First-principles data

AuScSb [P6_3/mmc] was studied in r²SCAN, where its net magnetization equals 0.00 μB/atom.
thallium antimony ditelluride (TlSbTe2) [P-1] was studied in r²SCAN+rVV10, where its bulk modulus equals 23 GPa.
EuCa3N2H2 [R-3m] was studied in r²SCAN+U, where its total-energy difference between valence configurations (trivalent minus divalent) equals -1.02 eV per ion and its volume contraction on going from the divalent to the trivalent state equals 6.6 %.
LaBC2N2 [R-3m] was studied in r²SCAN, where its net magnetization equals 0.00 μB/atom.
TcMn2CoO6 [P2_1/c] was studied in r²SCAN+U, where its mean atomic volume equals 10.6 Å^3/atom.
MoWCaO7 [Pma2] was studied in r²SCAN, where its bulk modulus equals 54 GPa.
Within r²SCAN+D4, Y2BiSe3I3 [Pmmn] is found to have a mean atomic volume of 36.4 Å^3/atom.
Within r²SCAN+rVV10, WTl3O3F3 [R-3] is found to have a net magnetization of 0.00 μB/atom.